Computed values

According to DD-PBE0 on HSE06 geometries, an Al_Sn-V_O pair in rutile tin dioxide (charge +2, spin 1/2, about Cs symmetry, nucleus: Sn with 6 O at 2.04 to 2.13 Å, 4.61 Å from the atom with the most spin, mean of 2 alike) (remark: the isotropic part lacks core polarization) has an isotropic ¹¹⁹Sn hyperfine coupling a of 28.8 MHz and an axial ¹¹⁹Sn hyperfine coupling b (A∥ = a + 2b) of -2.18 MHz.